Simulation summary

| Compound | Space group | Method | Remark | ρ(300 K) [micro-ohm cm] |
|---|---|---|---|---|
| Pd₅Al | #123 | PBEsol | - | 11.0 |
| MgLaCuAu | #160 | PBEsol | - | 23.7 |
| Ti₂Ag | #139 | r²SCAN | - | 23.0 |
| ScIn₃ | #139 | PBEsol | - | 15.1 |
| Pt₂AgB | #164 | PBEsol | - | 16.7 |
| ordered BaSn₀.₅Ge₀.₅ | #38 | PBEsol | doubtful | 74.6 |
| Ti₆SiSn₂ | #189 | PBEsol | - | 34.2 |
| RhPt₂Al₄ | #166 | r²SCAN | - | 4.5 |